Simulation summary

Pb4SnTe5 in R-3m was studied in r2SCAN+rVV10, where its magnetic moment per atom equals 0.00 μ_B/atom.